First-principles data

[HSE06@PBE] CaSi6N8 [Imm2]: computed bandgap energy = 4.48 eV
[revPBE] BaCaNb2O6 [P4/mmm], -3% biaxial strain in the (001) plane: computed bandgap energy = 0.00 eV
[HSE06@PBE] platinum ditelluride, isolated sheet: computed bandgap energy = 1.05 eV
[DFT (LDA)] beta-silicon nitride: computed bandgap energy = 4.05 eV; vs experiment: Si3N4 (amorphous): band gap = 5.0 eV (298 K)
[HSE06@PBE] rhombohedral ordered Al0.5In0.5GaS3 [R3] (remark: doubtful: the step to a band edge, which was taken from another method's bands, may not hold here): computed bandgap energy = 1.86 eV
[DFT (LDA)] cubic La2RuCoO6 (lanthanum ruthenium cobalt oxide) [Fm-3m]: computed bandgap energy = 0.00 eV
[HSE06@PBE] GeSi2N4 [P21/m], +1% uniaxial strain along [010]: computed bandgap energy = 5.11 eV
[PBE0@PBE] monoclinic cadmium metastannate [Cm]: computed bandgap energy = 2.36 eV; vs experiment: CdSnO3 (perovskite): band gap = 3.0 eV
[DFT (PBE)] cubic manganese diselenide [Pa-3], spins antiparallel between neighbouring (111) planes: computed bandgap energy = 0.00 eV
[PBE+D3(BJ)] rhombohedral ordered TaS0.5Se1.5 [R3m]: computed bandgap energy = 0.00 eV
[DFT (r2SCAN)] ScAlGa2O6 [R3]: computed bandgap energy = 4.45 eV
[DFT (r2SCAN)] orthorhombic Cu2AgF4 (copper silver fluoride) [Cmmm]: computed bandgap energy = 0.00 eV